Calculated properties

Ba₃Al₄O₉ (space group P1̄, No. 2) / r²SCAN / calculated band gap 4.42 eV
Bi₃NF₆ (space group Pbcm, No. 57) / r²SCAN / calculated band gap 3.26 eV
Ca₄SeS₃ (space group P4/mmm, No. 123) / r²SCAN / calculated band gap 2.67 eV
Au₃TaTe₄ (space group P4̄3m, No. 215) / r2SCAN+rVV10 / calculated band gap 1.36 eV
brannerite-type cadmium metavanadate / r²SCAN / calculated band gap 2.57 eV
RbZnP₃O₉ (space group R32, No. 155) / r²SCAN / calculated band gap 5.65 eV
chalcopyrite zinc tin antimonide / r2SCAN+rVV10 / calculated band gap 0.25 eV; vs observed: band gap = 0.4 eV (chalcopyrite, 298 K)
Li₂Nb₄O₁₁ (space group C2/m, No. 12) / r2SCAN+rVV10 / calculated band gap 3.14 eV
SrNb₄O₁₁ (space group P6₃22, No. 182) / r²SCAN / calculated band gap 3.22 eV
ZnInAlF₆ (space group Imma, No. 74) / r²SCAN / calculated band gap 4.33 eV
KYSiS₄ (space group P2₁, No. 4) / r²SCAN / calculated band gap 3.22 eV
RhPS (space group P213) / r²SCAN / calculated band gap 1.68 eV